Simulation summary

Within hybrid DFT (HSE06), the point defect Sr_Y (14-fold site) in tetragonal Y5Pd4In (space group P4/mmm) (1 in 20) is found to have a density of states within about 0.4 eV of the Fermi energy of 0.500 states/eV per atom.

Within r2SCAN+SOC, a neutral Ga-on-Pt antisite (11-fold site) in Pt5GaP (space group P4/mmm) (28-atom cell, from the pure elements) (remark: doubtful: it includes the strain energy of another functional's geometry) is found to have a formation energy of 0.6 eV.

The (110) surface plane of cubic ZrAu2Ga (space group Fm-3m) (9.3 Å film) was studied in GAM, where its density of states within about 0.2 eV of the Fermi energy equals 0.653 states/eV per atom.

Ti4Fe2Ir4Pd2ZnGa3 (space group Fmm2) was studied in DFT (r2SCAN), where its formation energy equals -0.7 eV atom⁻¹.

Within DFT-PBEsol, a neutral Y interstitial in Y3RhAl3Sn2 (space group P31m) (27-atom cell) (remark: doubtful: a label or description may not fit the structure that was computed) is found to have a density of states within about 0.4 eV of the Fermi energy of 0.500 states/eV per atom.

tetragonal NaAgC2 (space group P4/mmm) was studied in DFT-PBEsol, where its Hill shear modulus equals 20.79 GPa, its aggregate Young's modulus Y (VRH) equals 53.57 GPa, its elastic tensor component C11 equals 40.29 GPa, its elastic tensor component C12 equals 13.62 GPa, its elastic tensor component C13 equals 3.93 GPa and its elastic tensor component C33 equals 403.4 GPa.

orthorhombic Li4OBrCl (space group Cmcm) was studied in hybrid DFT (HSE06), where its atomic volume equals 14 Å3/atom.

The (110) surface plane of monoclinic Sc2Zr2O7 (space group C2/m) (5.3 Å film) was studied in hybrid DFT (HSE06), where its calculated direct gap Eg,dir equals 5.207 eV.

hexagonal SrPt3Al2 (space group P6/mmm) was studied in hybrid DFT (HSE06), where its density of states within about 0.4 eV of the Fermi energy equals 0.225 states/eV per atom.

The (010) surface of SrAu3Sn3 (space group Pmmn) (11.2 Å film) was studied in SOGGA, where its density of states within about 0.2 eV of the Fermi energy equals 0.369 states/eV per atom.

Within TPSSh, rhombohedral ThOI2 (space group R3m) is found to have a calculated widest band gap in the vicinity of the Fermi level of 2.125 eV and a calculated E_gap (HOMO-LUMO) of 2.125 eV.

Within DFT (LDA), the (001) surface plane of orthorhombic NbPtAu (space group Cmcm) (6.9 Å film) is found to have an E_vac − EF of 5.3 eV.